At the LAK on r²SCAN geometries level, a Zn atom (bonded to 4 O; 2.39 Å from the defect) at interstitial H (charge +1; as a hydroxyl; nearest metals Zn at 2.4 Å, Zn at 2.4 Å, Zn at 2.6 Å, Ga at 2.8 Å and Zn at 2.8 Å) in a-In–Ga–Zn–O with cation ratio In:Ga:Zn = 1:3:6 (remark: such values missed their lab check; a learned potential made the glass; includes a lasting rearrangement of the glass) shows a C_Q(⁶⁷Zn) of -28.1 MHz.

According to HSE06 on r²SCAN geometries, a Zn atom (bonded to 4 O; 3.97 Å from the defect) at interstitial H (charge -1; as a hydroxyl; nearest metals Zn at 2.3 Å, Zn at 2.4 Å, Zn at 2.5 Å, In at 2.9 Å and Zn at 2.9 Å) in amorphous In-Ga-Zn oxide (In:Ga:Zn = 5:1:6) (remark: such values missed their lab check; a learned potential made the glass; it may ionize in a larger cell; metals trap two of the electrons, and in HSE06 such forms are almost never as stable as charge +1; includes a lasting rearrangement of the glass) has a C_Q(⁶⁷Zn) of 19.5 MHz.

According to HSE06 on r²SCAN geometries, a Zn atom (bonded to 4 O; 2.22 Å from the defect) at interstitial H (charge -1; as a hydroxyl; nearest metals Zn at 2.2 Å, Zn at 2.5 Å, Ga at 2.7 Å, Ga at 2.8 Å and Ga at 3.0 Å) in amorphous Ga-Zn-O with Ga:Zn = 1:1 (remark: such values missed their lab check; a learned potential made the glass; metals trap two of the electrons) has a C_Q(⁶⁷Zn) of 26.1 MHz.

According to LAK on r²SCAN geometries, a Zn atom (neighbours O at 1.99, 2.00 and 2.01 Å; H at 1.60 Å; nearest metal Zn at 2.66 Å; 1.6 Å from the defect) at interstitial H (charge -1; as H on metal; nearest metals Zn at 1.6 Å, Zn at 1.9 Å, Ga at 2.5 Å, Zn at 2.6 Å and Ga at 3.0 Å) in a-In–Ga–Zn–O with cation ratio In:Ga:Zn = 1:1:2 (remark: such values missed their lab check; a learned potential made the glass; usually not the lowest form at this charge) has a C_Q(⁶⁷Zn) of -16.5 MHz and an asymmetry parameter of the nuclear quadrupole interaction of 0.70.

At the DFT-r2SCAN level, a Zn atom (bonded to 4 O; 3.47 Å from the defect) at interstitial H (charge +1; as a hydroxyl; nearest metals Zn at 2.3 Å, Zn at 2.4 Å, Zn at 2.5 Å, Zn at 2.8 Å and In at 3.3 Å) in amorphous In-Zn-O with In:Zn = 1:3 (remark: such values missed their lab check; a learned potential made the glass; includes a lasting rearrangement of the glass) shows a C_Q(⁶⁷Zn) of 25.8 MHz and an asymmetry parameter of the nuclear quadrupole interaction of 0.69.

According to LAK on r²SCAN geometries, a Zn atom (bonded to 4 O; 3.23 Å from the defect) at an O vacancy holding one H (charge -1; as H on metal; the missing O was bonded to 2 Ga and 1 Zn; nearest metals Ga at 1.5 Å, Ga at 1.5 Å, Zn at 2.1 Å, Zn at 3.5 Å and Zn at 3.6 Å) in a-In–Ga–Zn–O with cation ratio In:Ga:Zn = 1:4:1 (remark: such values missed their lab check; a learned potential made the glass; metals trap two of the electrons, and in HSE06 such forms are almost never as stable as charge +1) has a C_Q(⁶⁷Zn) of 15.9 MHz.

According to LAK on r²SCAN geometries, a Zn atom (bonded to 5 O; 2.73 Å from the defect) at two interstitial H from a split H2 (charge 0; as one H on metal and a hydroxyl; the metals nearest to either H are Zn at 1.6 Å, Ga at 2.4 Å, Zn at 2.5 Å, Ga at 2.6 Å and Zn at 2.7 Å) in low-density amorphous InGaZnO4 (5.53 g/cm³) (remark: such values missed their lab check; a learned potential made the glass) has a C_Q(⁶⁷Zn) of -22.6 MHz.

At the LAK on r²SCAN geometries level, a Zn atom (bonded to 4 O at 1.94 to 2.02 Å) (the lower in coupling of 2 such) in amorphous Ga-Zn-O with Ga:Zn = 1:5 (defect-free, melt-quenched sample 6) (remark: such values missed their lab check; a learned potential made the glass) shows a C_Q(⁶⁷Zn) of 10.7 MHz.

At the DFT-r2SCAN level, a Zn atom (bonded to 4 O; 2.62 Å from the defect) at interstitial H (charge +1; as a hydroxyl; nearest metals Zn at 2.4 Å, Zn at 2.5 Å, In at 2.6 Å, Zn at 2.6 Å and Zn at 3.0 Å) in amorphous In-Zn-O with In:Zn = 2:1 (remark: such values missed their lab check; a learned potential made the glass) shows a C_Q(⁶⁷Zn) of 25.3 MHz and an asymmetry parameter of the nuclear quadrupole interaction of 0.34.

According to DFT-r2SCAN, a Zn atom (bonded to 4 O; to 3 O without the defect; 3.81 Å from the defect) at interstitial H (charge -1; as a hydroxyl; nearest metals Ga at 2.3 Å, Zn at 2.6 Å, Ga at 2.6 Å, In at 2.8 Å and In at 2.8 Å) in a-In–Ga–Zn–O with cation ratio In:Ga:Zn = 2:1:3 (remark: such values missed their lab check; a learned potential made the glass; metals trap two of the electrons, and in HSE06 such forms are almost never as stable as charge +1; includes a lasting rearrangement of the glass) has a C_Q(⁶⁷Zn) of 25.3 MHz and an asymmetry parameter of the nuclear quadrupole interaction of 0.17.

According to LAK on r²SCAN geometries, a Zn atom (bonded to 4 O; 3.73 Å from the defect) at an O vacancy holding one H (charge +1; as H on metal; the missing O was bonded to 1 In and 3 Zn; nearest metals In at 2.0 Å, Zn at 2.1 Å, Zn at 2.3 Å, Zn at 3.1 Å and Zn at 3.2 Å) in amorphous In-Zn oxide (In:Zn = 1:5) (remark: such values missed their lab check; a learned potential made the glass) has a C_Q(⁶⁷Zn) of 18.9 MHz.

At the LAK on r²SCAN geometries level, a Zn atom (bonded to 4 O at 1.90 to 2.05 Å) in amorphous In-Zn-O with In:Zn = 1:2 (defect-free, melt-quenched sample 3) (remark: such values missed their lab check; a learned potential made the glass) shows a C_Q(⁶⁷Zn) of 21.5 MHz.

According to HSE06 on r²SCAN geometries, a Zn atom (bonded to 6 O; 3.92 Å from the defect) at an O vacancy with one H 2.5 Å away (charge -1; as H on metal; the missing O was bonded to 2 Ga and 2 Zn; the metals nearest to the vacant site are Zn at 1.6 Å, Ga at 2.1 Å, Ga at 2.2 Å, Zn at 2.4 Å and Ga at 3.6 Å) in amorphous Ga-Zn oxide (Ga:Zn = 2:1) (remark: such values missed their lab check; a learned potential made the glass; metals trap two of the electrons) has a C_Q(⁶⁷Zn) of 6.3 MHz.

At the DFT-r2SCAN level, a Zn atom (bonded to 4 O; 3.00 Å from the defect) at an O vacancy (charge 0; the missing O was bonded to 3 Zn; nearest metals Zn at 1.6 Å, Zn at 1.7 Å, Zn at 2.1 Å, Zn at 3.0 Å and Zn at 3.0 Å) in a-In–Ga–Zn–O with cation ratio In:Ga:Zn = 1:1:4 (remark: such values missed their lab check; a learned potential made the glass) shows a C_Q(⁶⁷Zn) of 17.5 MHz and an asymmetry parameter of the nuclear quadrupole interaction of 0.44.

According to HSE06 on r²SCAN geometries, a Zn atom (bonded to 4 O; 3.54 Å from the defect) at interstitial H (charge -1; as a hydroxyl; nearest metals Ga at 2.5 Å, Zn at 2.6 Å, Zn at 2.7 Å, Zn at 2.8 Å and Ga at 2.8 Å) in amorphous Ga-Zn oxide (Ga:Zn = 1:2) (remark: such values missed their lab check; a learned potential made the glass; metals trap two of the electrons, and in HSE06 such forms are almost never as stable as charge +1; the sign means little, as η is near 1) has a C_Q(⁶⁷Zn) of -18.6 MHz.

At the LAK on r²SCAN geometries level, a Zn atom (bonded to 4 O; 3.13 Å from the defect) at interstitial H (charge -1; as a hydroxyl; nearest metals Zn at 2.6 Å, Ga at 2.7 Å, In at 2.7 Å, In at 2.7 Å and Zn at 3.1 Å) in a-In–Ga–Zn–O with cation ratio In:Ga:Zn = 2:1:1 (remark: such values missed their lab check; a learned potential made the glass; it may ionize in a larger cell; metals trap two of the electrons, and in HSE06 such forms are almost never as stable as charge +1; the sign means little, as η is near 1) shows a C_Q(⁶⁷Zn) of 32.8 MHz.

At the LAK on r²SCAN geometries level, a Zn atom (bonded to 4 O; to 5 O without the defect; 2.47 Å from the defect) at an O vacancy holding two H (charge +2; as one H on metal and a hydroxyl; the missing O was bonded to 4 In; nearest metals In at 2.1 Å, In at 2.3 Å, In at 2.3 Å, In at 2.6 Å and Ga at 3.5 Å) in a-In–Ga–Zn–O with cation ratio In:Ga:Zn = 3:1:2 (remark: such values missed their lab check; a learned potential made the glass) shows a C_Q(⁶⁷Zn) of -22.2 MHz.

At the HSE06 on r²SCAN geometries level, a Zn atom (bonded to 5 O; 3.76 Å from the defect) at an O vacancy holding one H (charge +1; as H on metal; the missing O was bonded to 1 In, 1 Ga and 2 Zn; nearest metals Ga at 1.9 Å, Zn at 2.3 Å, In at 2.5 Å, Zn at 2.6 Å and Ga at 3.2 Å) in a-In–Ga–Zn–O with cation ratio In:Ga:Zn = 3:2:1 (remark: such values missed their lab check; a learned potential made the glass; includes a lasting rearrangement of the glass) shows a C_Q(⁶⁷Zn) of -8.5 MHz.

At the DFT-r2SCAN level, a Zn atom (bonded to 4 O; 2.78 Å from the defect) at interstitial H (charge +1; as a hydroxyl; nearest metals Zn at 2.3 Å, Ga at 2.3 Å, Zn at 2.8 Å, Ga at 2.9 Å and Ga at 3.0 Å) in amorphous In-Ga-Zn oxide (In:Ga:Zn = 1:3:2) (remark: such values missed their lab check; a learned potential made the glass; includes a lasting rearrangement of the glass) shows a C_Q(⁶⁷Zn) of 32.7 MHz and an asymmetry parameter of the nuclear quadrupole interaction of 0.65.

At the HSE06 on r²SCAN geometries level, a Zn atom (bonded to 4 O; 1.90 Å from the defect) at an O vacancy holding one H (charge +1; as H on metal; the missing O was bonded to 1 In and 2 Zn; nearest metals Zn at 1.9 Å, In at 1.9 Å, Zn at 1.9 Å, Ga at 3.5 Å and Ga at 3.7 Å) in a-In–Ga–Zn–O with cation ratio In:Ga:Zn = 1:2:1 (remark: such values missed their lab check; a learned potential made the glass; includes a lasting rearrangement of the glass) shows a C_Q(⁶⁷Zn) of -27.6 MHz.